Simulation summary

formula	system	functional	remark	E_a,app (from the gas-phase reactant) [eV]
CH3CH2OH* dissociating to CH3CH2O* + H* on Ru(0001) at 1.9 chd/nm²	1.59 nm² cell, chd: 1,3-cyclohexadiene	rev-vdW-DF2	this method missed its lab check on clean surfaces' barriers; any barrier to entering the layer is left out	-0.13
decomposition Mo((CH3)3CN)2(N(CH3)2)2(a) → Mo(CH3C(CH2)(CH3)N)((CH3)3CN)(N(CH3)2)2(a) + H(a) on pre-covered Mo(321), 9.0 NH nm⁻²	in-plane cell area 1.67 nm²	RPBE//rev-vdW-DF2	the barrier may be far too high, as the path may not begin at the reactant's lowest pose; the search may have missed a lower arrangement of the layer; any barrier to entering the layer is left out	2.42